Computed values

compound, symmetry, case, theory, calculated energy band gap [eV], observed
InSn, P4/mmm, 3 + 3 superlattice, GGA-PBEsol, 0.0, "InSn (phase not stated): band gap = 0 eV (a metal, no gap)"
YNi2In, Pmma, -, LDA+U, 0.0, -
SrAgAu4, P-6m2, -, MS-B86bl, 0.0, -
Sr2Ca4SeTe5, C2/m, -, LC-ωPBE, 6.7, -